compound; symmetry; functional; result
RbKVSeO5F; P21/c; HSE06; "computed minimum vertical gap between the valence and conduction bands 4.89 eV; computed Eg^SOC 4.81 eV"
Pb2HfO6; P21/c; HSE06; computed minimum vertical gap between the valence and conduction bands 1.97 eV
LaAlN2; P3121; HSE06; "computed minimum vertical gap between the valence and conduction bands 3.92 eV; computed Eg^SOC 3.60 eV"
Ba2HfO4; I4/mmm; HSE06; computed minimum vertical gap between the valence and conduction bands 5.06 eV
AlGeTe; P-3m1; HSE06; computed minimum vertical gap between the valence and conduction bands 1.54 eV
NiGaS2Cl; R3m; HSE06; computed minimum vertical gap between the valence and conduction bands 3.01 eV
PbCdTeO6; P312; r²SCANh; "computed minimum vertical gap between the valence and conduction bands 2.45 eV; mass density 7.52 g/cm3; E_hull (compound itself excluded from the hull) 32 meV per atom"
Cs3KLi2(PO4)2; P21/m; HSE06; computed minimum vertical gap between the valence and conduction bands 6.27 eV